PBE+D3(BJ) gives a two-dimensional crystal of VSe2 [P-3m1, No. 164] (thickness of 2 layers) a density of states within about 0.2 eV of the Fermi energy of 0.642 states/eV per atom, a DOS spin polarization near E_F of -8.06 % and a largest on-site spin moment of 0.439 Bohr magnetons.